Calculated properties

Sr4Zr3O10 [I4/mmm, #139], valence-band holes by r2SCAN+SOC => Seebeck coefficient S at T = 900 K and doping concentration 1e+18 cm⁻³ 826 uV/K, Seebeck coefficient S at T = 900 K and doping concentration 1e+19 cm⁻³ 628 uV/K, Seebeck coefficient S at T = 900 K and doping concentration 1e+20 cm⁻³ 430 uV/K, Seebeck coefficient S at T = 900 K and doping concentration 1e+21 cm⁻³ 238 uV/K
CaMo3(BO3)4 [C2, #5] by r2SCAN+U => Ca-projected ⟨ωph⟩ 183 cm-1, Mo-projected ⟨ωph⟩ 235 cm-1, B-projected ⟨ωph⟩ 890 cm-1, O-projected ⟨ωph⟩ 506 cm-1
Lu2(SO4)3 [R-3c, #167] by r2SCAN => formation energy -2.29 eV per atom
Ag2NiO2 [R-3m, #166], XPS Ag 3d signal, reference: silver, in space group 225 by r2SCAN => binding energy relative to the Fermi level 367.50 eV, BE shift -0.80 eV, initial-state contribution to the core-level shift -1.00 eV, relaxation contribution to the binding energy shift 0.20 eV